Compound, Space group, Functional, Hill shear modulus [GPa], E_Hill [GPa], C11 [GPa], C12 [GPa], C44 [GPa], Poisson's ratio ν_H in the Hill approximation
NaRa2O6Cl, No. 225, PET-MAD-S 1.6 (machine-learned potential), 54.42, 134.5, 144.9, 54.88, 61.76, 0.236